Computed values

compound & symmetry & system & method & remark & result \\
\hline
orthorhombic PbIn$_4$Sr$_3$ & Cmcm, orthorhombic & r2SCAN structure, axes a < b < c & r2SCAN with spin–orbit coupling & - & ρ₀λ product along a (constant mean free path approximation) 54.3 ×10⁻¹⁶ Ω m²; ρ₀λ product along b (constant mean free path approximation) 85.0 ×10⁻¹⁶ Ω m²; ρ₀λ product along c (constant mean free path approximation) 143 ×10⁻¹⁶ Ω m²; constant-mean-free-path ρλ (harmonic mean over the three principal axes) 80.8 ×10⁻¹⁶ Ω m² \\
tetragonal Pd$_2$LaSi$_2$ & I4/mmm, tetragonal & r2SCAN structure & r2SCAN with spin–orbit coupling & - & ρ₀λ product along a (constant mean free path approximation) 15.5 ×10⁻¹⁶ Ω m²; ρ₀λ product along c (constant mean free path approximation) 8.69 ×10⁻¹⁶ Ω m²; constant-mean-free-path ρλ (harmonic mean over the three principal axes) 12.3 ×10⁻¹⁶ Ω m² \\
β-Pd$_3$Mg & Pm-3m, cubic & - & r2SCAN with spin–orbit coupling & not checked against measurements & ρ₀λ product (constant mean free path approximation) 8.45 ×10⁻¹⁶ Ω m² \\
cubic Ni$_2$Mo$_3$N & P4$_1$32, cubic & r2SCAN structure & r2SCAN with spin–orbit coupling & - & ρ₀λ product (constant mean free path approximation) 41.3 ×10⁻¹⁶ Ω m² \\
tetragonal SnPd$_5$Si & P4/mmm, tetragonal & r2SCAN structure & r²SCAN & - & ρ₀λ product along a (constant mean free path approximation) 30.9 ×10⁻¹⁶ Ω m²; ρ₀λ product along c (constant mean free path approximation) 26.3 ×10⁻¹⁶ Ω m²; constant-mean-free-path ρλ (harmonic mean over the three principal axes) 29.2 ×10⁻¹⁶ Ω m² \\
orthorhombic In$_4$Rh$_2$Hf$_5$ & Pbam, orthorhombic & r2SCAN structure, axes c < a < b & HSE06 & - & ρ₀λ product along a (constant mean free path approximation) 83.2 ×10⁻¹⁶ Ω m²; ρ₀λ product along b (constant mean free path approximation) 243 ×10⁻¹⁶ Ω m²; ρ₀λ product along c (constant mean free path approximation) 15.1 ×10⁻¹⁶ Ω m²; constant-mean-free-path ρλ (harmonic mean over the three principal axes) 36.4 ×10⁻¹⁶ Ω m² \\
hexagonal Bi$_5$TiLa$_3$ & P6$_3$/mcm, hexagonal & r2SCAN structure & r²SCAN & without dispersion, so weakly bound layers or chains may lie too far apart & ρ₀λ product along a (constant mean free path approximation) 63.4 ×10⁻¹⁶ Ω m²; ρ₀λ product along c (constant mean free path approximation) 19.6 ×10⁻¹⁶ Ω m²; constant-mean-free-path ρλ (harmonic mean over the three principal axes) 36.3 ×10⁻¹⁶ Ω m² \\
hexagonal Ni$_2$SrGe & P6$_3$/mmc, hexagonal & - & TASK & not checked against measurements & ρ₀λ product along a (constant mean free path approximation) 7.40 ×10⁻¹⁶ Ω m²; ρ₀λ product along c (constant mean free path approximation) 129 ×10⁻¹⁶ Ω m²; (ρ₀λ)_avg, average over transport directions, constant mean free path 10.8 ×10⁻¹⁶ Ω m² \\
tetragonal Ta$_2$LaLi$_2$O$_7$ & I4/mmm, tetragonal & r2SCAN structure & r²SCAN & - & ρ₀λ product along a (constant mean free path approximation) 26.3 ×10⁻¹⁶ Ω m²; ρ₀λ product along c (constant mean free path approximation) 13700 ×10⁻¹⁶ Ω m²; constant-mean-free-path ρλ (harmonic mean over the three principal axes) 39.5 ×10⁻¹⁶ Ω m² \\
trigonal Al$_2$MgSi$_2$ & P-3m1, trigonal & r2SCAN structure & HSE06 & - & ρ₀λ product along a (constant mean free path approximation) 107 ×10⁻¹⁶ Ω m²; ρ₀λ product along c (constant mean free path approximation) 72.2 ×10⁻¹⁶ Ω m²; constant-mean-free-path ρλ (harmonic mean over the three principal axes) 92.1 ×10⁻¹⁶ Ω m² \\
rhombohedral Sn$_4$Li$_5$Na$_2$ & R-3m, rhombohedral & r2SCAN structure & r2SCAN with spin–orbit coupling & - & ρ₀λ product along a (constant mean free path approximation) 25.1 ×10⁻¹⁶ Ω m²; ρ₀λ product along c (constant mean free path approximation) 542 ×10⁻¹⁶ Ω m²; constant-mean-free-path ρλ (harmonic mean over the three principal axes) 36.7 ×10⁻¹⁶ Ω m² \\
LuRu & Pm-3m & r2SCAN structure & PBEsol & - & ρ₀λ product (constant mean free path approximation) 6.60 ×10⁻¹⁶ Ω m² \\